Calculated properties

Calculations on the third transition state in the aqueous cleavage of the Si-Si bond of Si(OH)2-Si on an edge of a ten-atom cage cut from silicon and capped with H, as on a (100) face (a cluster model of silicon) by HF (3 further explicit waters, etchant at 1 mol/L, associative path; at this point: 2 H transfers) with ωB97M-V/SMD//B3LYP-D4 yield an IAO charge on the central Si atom of 1.61 e and an IAO atomic charge on the departing Si atom of -0.23 e. Calculations on the third transition state in the aqueous cleavage of the Si-Ge bond of Si(GeH3)F2-GeH3 (a cluster model of SiGe) by water (3 further explicit waters, in pure water, associative path; at this point: 2 H transfers) with ωB97M-V/SMD//B3LYP-D4 yield an IAO charge on the central Si atom of 1.64 e and an IAO atomic charge on the departing Ge atom of -0.18 e.